Computed values

CZr₄ (Pm3̄m) | PBEsol | bulk modulus: 135 GPa
Ni (Fm3̄m) | PBEsol | bulk modulus: 227 GPa; vs measured: bulk modulus = 177.3 GPa (293 K, unmagnetised, soft)
IrNi₂PtW₂ (P4mm) | PBEsol | bulk modulus: 290 GPa
CuNiPt₄W₂ (P4/nmm) | MACE-MPA-0 (machine-learned potential) | bulk modulus: 288 GPa
CoNbTaTi (F4̄3m), at the lattice parameters of TiTaMoCo | PBEsol | bulk modulus: 214 GPa
Au2ZnIn3 (Pn-3m), on the lattice of Au2Al3Zn | HSE12s | bulk modulus: 207 GPa
YZrFeGe2 (C2/m) | MACE-MPA-0 (machine-learned potential) | bulk modulus: 106 GPa
Pb₇Pt₃ (Im3̄m) | MACE-MPA-0 (machine-learned potential) | bulk modulus: 64 GPa